Formula	Space group	Case	Method	Remark	Total spin-up minus spin-down population of the Hf atoms [electrons]	Total spin-up minus spin-down population of the Ni atoms [electrons]	Total spin-up minus spin-down population of the O atoms [electrons]
monoclinic hafnium oxide	P21/c, monoclinic	Ni_{Hf}, 0 charge state, S = 1, near-C1 symmetry	DD-PBE0 on HSE06 geometries	the ground state is unsure	-0.01	0.99	1.02